Calculated properties

Within PET-OMAD-S (machine-learned potential), MgRhPdZn in F-43m is found to have a volume of 14.0 Å³ per atom.
Within MACE-MPA-0 (machine-learned potential), CeTeCl in P4/nmm, #129 is found to have a volume of 27.9 Å³ per atom.
SrLa4Se5 in I4/mmm, #139 was studied in PET-OMat-S (machine-learned potential), where its volume equals 28.8 Å³ per atom.
MgLa2 in Fmmm, #69 was studied in PET-OMat-S (machine-learned potential), where its volume equals 33.3 Å³ per atom.